bilayer of H-MoSeTe (Te-Mo-Se from the bottom) on H-MoSeTe (Se-Mo-Te from the bottom) in AbA AcA stacking, stacking written from the bottom layer up, anion sites capitalized | rev-vdW-DF2 (remark: not checked against measurements; sensitive to the choice of valence shells) | total energy relative to the AbA BaB configuration 91.49 meV per unit cell | vertical distance between the nearest atomic planes of adjacent layers 4.140 Å
an antiparallel bilayer of H-WTe2 in AbA AcA stacking, sites lettered from the bottom, anions in capitals | DFT-LDA (remark: not checked against measurements) | total energy relative to the AbA BaB configuration 104.97 meV per unit cell | vertical distance between the nearest atomic planes of adjacent layers 4.153 Å
bilayer of H-MoSTe (S-Mo-Te from the bottom) on H-MoSTe (Te-Mo-S from the bottom) in AbA AcA stacking, stacking written from the bottom layer up, anion sites capitalized | DFT-LDA (remark: not checked against measurements; rough, as the gap is nearly or fully closed) | total energy relative to the AbA BaB configuration 68.72 meV per unit cell | vertical distance between the nearest atomic planes of adjacent layers 3.532 Å